Calculated properties

When Au6Ag2Ge [Cmmm] is calculated with HSE06 (remark: doubtful: the cell's symmetry or starting geometry may have kept it from a lower structure), the DOS within ~0.4 eV of E_F is 0.288 states/eV per atom.
We ran r²SCAN+SOC on a selenium dopant on a phosphorus site (SeP) (next to 3 Hf and 3 Zr) in HfZr3Sb2P2 [P3m1] (1/8 substitution) and found that its DOS within ~0.4 eV of E_F is 0.273 states/eV per atom.
When a zinc dopant on a tantalum site (ZnTa) in A15 Ta3Sn (1/24 substitution) is calculated with r²SCAN+rVV10, the DOS within ~0.4 eV of E_F is 0.751 states/eV per atom.
When Be substituting for O (site 1 of 2) in BaNi4O8 [R-3m] (1 in 16) is calculated with r2SCAN, the DOS within ~0.4 eV of E_F is 0.205 states/eV per atom, the spin polarisation near the Fermi level is 43.64 %, the total magnetic moment per cell is 6.617 μ_B and the highest spin magnetic moment among all atomic sites is 1.640 μ_B.
When the neutral zirconium self-interstitial (Zr_i) in Zr3N2 [R-3c] (30 atoms per supercell) is calculated with optB88-vdW, the DOS within ~0.4 eV of E_F is 0.503 states/eV per atom.
We ran HSE06 on FeCoNi4 [Pm] and found that its DOS within ~0.4 eV of E_F is 0.278 states/eV per atom, its spin polarisation near the Fermi level is -27.59 % and its highest spin magnetic moment among all atomic sites is 3.337 μ_B.
When MgZr3 [Fmmm] is calculated with LAK, the DOS within ~0.4 eV of E_F is 0.924 states/eV per atom.
We ran r2SCAN on ZrCuGaGe [P4/nmm] and found that its DOS within ~0.4 eV of E_F is 0.463 states/eV per atom.
We ran PBEsol on an iridium dopant on a cobalt site (IrCo) (next to 4 Ge, 2 Pd and 6 Ti) in Ti2CoPdGe2 [Amm2] (1/6 substitution) and found that its DOS within ~0.4 eV of E_F is 0.804 states/eV per atom, its spin polarisation near the Fermi level is -0.13 %, its total magnetic moment per cell is 0.342 μ_B and its highest spin magnetic moment among all atomic sites is 0.313 μ_B.
We ran PBEsol on Zr substituting for W in W2RhCo [I4/mmm] (1 in 16) and found that its DOS within ~0.4 eV of E_F is 0.668 states/eV per atom.
When a neutral missing iridium atom (VIr) in MgIr4NiGa2 [P4/mmm] (32 atoms per supercell) is calculated with OFR2, the DOS within ~0.4 eV of E_F is 0.571 states/eV per atom, the spin polarisation near the Fermi level is -6.81 %, the total magnetic moment per cell is 5.364 μ_B and the highest spin magnetic moment among all atomic sites is 0.796 μ_B.
When a phosphorus dopant on a tellurium site (PTe) in Sc4CuTe [P2_1/m] (x_P = 25%) is calculated with r²SCAN+SOC, the DOS within ~0.4 eV of E_F is 0.956 states/eV per atom.
When a neutral aluminum-on-titanium antisite defect (AlTi) in TiMoAuAl [Pmmm] (32 atoms per supercell) is calculated with WC, the DOS within ~0.4 eV of E_F is 0.630 states/eV per atom.
We ran PBEsol on a cadmium dopant on an indium site (CdIn) (site 7 of 7) in In7AsSb6 [Cm] (1/21 substitution) and found that its DOS within ~0.4 eV of E_F is 0.142 states/eV per atom.
When a neutral missing aluminum atom (VAl) (site 2 of 3) in Y2IrPt3Al4 [P-4m2] (40 atoms per supercell) is calculated with HSE06, the DOS within ~0.4 eV of E_F is 0.434 states/eV per atom.
We ran r2SCAN on VWGeSi3 [Amm2] and found that its DOS within ~0.4 eV of E_F is 0.314 states/eV per atom.
When Ni3Bi2Se2 [I213] is calculated with rMS-RPBEl, the DOS within ~0.4 eV of E_F is 0.324 states/eV per atom.
We ran r2SCAN on Pt5SnSb [P4/mmm] and found that its DOS within ~0.4 eV of E_F is 0.358 states/eV per atom.
When Sc6AsP2Sb2Bi [C2/m] is calculated with SCAN, the DOS within ~0.4 eV of E_F is 0.227 states/eV per atom.
We ran PBEsol on ZrTaC2 [R-3m] and found that its DOS within ~0.4 eV of E_F is 0.268 states/eV per atom.
When a vanadium dopant on an iron site (next to 4 Fe and 4 Ga) in D03 Fe3Ga (1/24 substitution) is calculated with PBEsol (remark: doubtful), the DOS within ~0.4 eV of E_F is 0.982 states/eV per atom, the spin polarisation near the Fermi level is -22.24 %, the total magnetic moment per cell is 43.02 μ_B and the highest spin magnetic moment among all atomic sites is 2.384 μ_B.
When V4Pt5Pd [P4/mmm] is calculated with WC, the DOS within ~0.4 eV of E_F is 0.834 states/eV per atom.
When a neutral silver-on-gold antisite defect (AgAu) (site 7 of 7) in Au13Ag3 [Amm2] (32 atoms per supercell) is calculated with r²SCAN+rVV10, the DOS within ~0.4 eV of E_F is 0.265 states/eV per atom.
When a neutral Ni vacancy in ZrTi2NiSi4 [Pm] (32-atom cell) is calculated with HSE06, the DOS within ~0.4 eV of E_F is 0.372 states/eV per atom.